{"compound": "HfZrO4", "space_group": "P21", "system": "interstitial Ar, an ordered alloy", "method": "DD-RSH-CAM", "remark": "the guest may have taken a host atom's site; this charge state isn't settled", "shortest Ar–Hf bond length, q = +2 [Å]": 2.45}